{"compound": "Y5PTe5 (010) surface", "space_group": "C2/m, No. 12", "system": "Y5PTe5-terminated, with Y5PTe5 beneath", "method": "r2SCAN+rVV10", "outward relaxation of surface P atoms relative to the slab center [Å]": -0.20, "outward relaxation of surface Y atoms relative to the slab center [Å]": -0.21}